Simulation summary

yttrium oxycarbonate in C2/c, no. 15 by DFT (r2SCAN) => conduction-band effective mass along a 0.87 mₑ, b-axis electron effective mass 0.90 mₑ, electron effective mass perpendicular to the ab plane 3.9 mₑ
Ca5In2Sn in I4/mcm, no. 140 by DFT (r2SCAN) => Sn 5p orbital occupancy per atom 4.2, barycentre of the filled part of the Sn 5p band referenced to the Fermi energy -1.51 eV
Cu8Au in I4/mmm, no. 139 by DFT (r2SCAN) => Fermi-level density of states g(EF) in the presence of SOC 0.29 per eV per atom
In3AlSb4 in P-43m, no. 215 by r2SCAN+rVV10 shifted to the HSE06 gap => direct-transition absorption coefficient α(589 nm) 20 per μm, ideal solar cell efficiency for a 0.5 μm thick absorber with direct absorption only 25.2 %
C10H10Br2HgN6O2 in P-1 by r2SCAN+rVV10 => electron mass 7° off the a-axis 4.5 mₑ, conduction-band effective mass at 24° to the b direction 12 mₑ, effective electron mass at 19° to the ab-plane normal 28 mₑ
otavite (CdCO3) in R-3c by GW (G0W0@r2SCAN) => calculated smallest direct gap 6.56 eV, QP weight at the VBM 0.79, quasiparticle residue at the bottom of the conduction band 0.85, calculated Eg (with SOC) 5.65 eV, calculated smallest direct gap including spin–orbit coupling (SOC) 6.54 eV
Rb3Cd2MnCl9 in P-3m1, no. 164 by r2SCAN+U+rVV10 => V/N 26.9 A^3/atom
Ca2Pt2Si in C2/c, no. 15 by DFT (r2SCAN) => C44 30.8 GPa, C55 49.8 GPa, C66 56.5 GPa, C15 -13.3 GPa, C25 2.4 GPa, C35 -20.8 GPa
CsNaHgSe in P4/nmm by r2SCAN+rVV10 => distance between the nearest sodium and selenium atoms 2.91 Å, dNN(Hg–Hg) 3.40 Å, distance between the nearest cesium and selenium atoms 3.62 Å
V2Ni4Pt3 in P-1, no. 2 by DFT (r2SCAN) => V 3d orbital occupancy per atom 3.9, barycentre of the filled part of the V 3d band referenced to the Fermi energy -2.41 eV, Ni 3d orbital occupancy per atom 8.8, barycentre of the filled part of the Ni 3d band referenced to the Fermi energy -1.89 eV, Pt 5d orbital occupancy per atom 8.9, barycentre of the filled part of the Pt 5d band referenced to the Fermi energy -4.30 eV
Ra3CaPb2O6 in P-3m1, no. 164 by DFT (r2SCAN) => mean Ra Bader volume 28.6 Å³, mean Ca Bader volume 11.2 Å³, mean Pb Bader volume 27.5 Å³, mean O Bader volume 15.9 Å³
Ce6IrBr10 in P-1, 193Ir Mössbauer spectrum by DFT (r2SCAN) => Ir Mössbauer isomer shift with respect to iridium metal 3.66 mm/s